Simulation summary

Q: What does r2SCAN+rVV10 give for Al single atom on suspended monolayer h-BN containing a four-atom vacancy cluster (N + 3 nearest neighbours) (where it lands, in a periodic sheet of 68 atoms)?
A: The highest occupied eigenvalue aligned to the electrostatic vacuum potential on the atom's side is -6.05 eV and the LUMO energy relative to the vacuum level on the atom's side is -4.95 eV.